Simulation summary

According to r2SCAN+rVV10, SnPbSe₂ in R3m has an E_f of -0.41 eV/atom.
According to r2SCAN+D3, H₅P₃O₅Cl₄ in P1 has an E_f of -1.18 eV/atom.
At the PBE level, MnV2F6 in P42/mnm shows an E_f of -2.41 eV/atom.
According to r2SCAN, Pt₂FeMnSb₂ in P4̄m2 has an E_f of -0.41 eV/atom.
According to r2SCAN, NiCdF₆ in R3̄ has an E_f of -2.02 eV/atom.
At the r2SCAN level, Ba₂SbTe in P2₁/m (spin polarisation off) shows an E_f of -1.64 eV/atom.
At the PBE level, PdBa₂Te₂ in Ibam shows an E_f of -1.36 eV/atom.
According to r2SCAN+U, ScCoO₃ perovskite has an E_f of -2.54 eV/atom.